r²SCAN run on Co₃NiSi₈ in C2/m, #12, neutral cobalt on the silicon site (site 4 of 4), simulation box of 36 atoms (remark: doubtful) finished: total magnetic moment per cell = 2.214 Bohr magnetons, maximum local spin moment = 1.753 Bohr magnetons
r2SCAN+rVV10 run on Co₆Cu₅Ni in Pm, #6 finished: N(E) within ~0.4 eV of E_F = 0.706 states/eV per atom, spin polarisation in the vicinity of the Fermi level = -59.73 %, maximum local spin moment = 1.998 Bohr magnetons
r2SCAN+rVV10 run on Mo₂SSe₂Te in P6̄m2, #187, neutral sulfur-site vacancy, simulation box of 36 atoms (remark: doubtful: the moment doesn't fit the electron count, so bands are partly filled on this k-mesh) finished: total magnetic moment per cell = 2.125 Bohr magnetons, maximum local spin moment = 0.490 Bohr magnetons
HSE run on MoRhTi₃ in Cmcm, #63, (001) surface plane, t_film = 6.6 Å (remark: doubtful: it includes the strain energy of another functional's geometry) finished: surface energy = 2.34 J m⁻²
r2SCAN+SOC run on B₃C₂NbZr₅ in C2/m, #12 (remark: doubtful: it includes the strain energy of another functional's geometry) finished: energy relative to the composition-weighted average of Zr₅NbC₅ and Zr₅NbB₅ in their C2/m forms = -35.58 meV/atom
AM05 run on Ga₄LaTi₂, (100) slab, film thickness ~14 Å, plane indexed on the ordered lattice finished: N(E) within ~0.2 eV of E_F = 1.009 states/eV per atom
DD-RSH-CAM run on HfNb₃O₆ in R3̄, #148, yttrium atom occupying a hafnium lattice site, 1/4 substitution (remark: doubtful) finished: total magnetic moment per cell = 1 Bohr magnetons
HSE run on CoGa₁₀NiSc₂ in P4/mmm, #123, neutral scandium on the gallium site (next to 2 Co, 7 Ga and 2 Sc), simulation box of 28 atoms finished: N(E) within ~0.4 eV of E_F = 0.275 states/eV per atom
HSE run on AgSnZnZr in Pmmm, #47, neutral zirconium on the zinc site, simulation box of 32 atoms finished: N(E) within ~0.4 eV of E_F = 0.311 states/eV per atom
HISS run on AgH3NBr in P21/m, (010) surface, 14.8 Å film finished: computed band gap = 4.30 eV
r²SCAN run on ordered AlP₀.₁₂₅As₀.₈₇₅ in R3, #146, silicon atom occupying a phosphorus lattice site, 1/4 substitution (remark: doubtful: the k-mesh, or the interpolation on it, may be too coarse) finished: ⟨d_NN⟩ (dopant site, 4-fold coordination) = 2.452 Å
GGA-PBEsol run on CoNi₂W in I4/mmm, #139 finished: single-crystal elastic constant C13 = 214.7 GPa, single-crystal elastic constant C33 = 415.4 GPa, single-crystal elastic constant C44 = 164.5 GPa, ν (Hill average) = 0.310, longitudinal wave speed c_L in a polycrystal = 5.866 km/s, polycrystalline transverse sound velocity = 3.076 km/s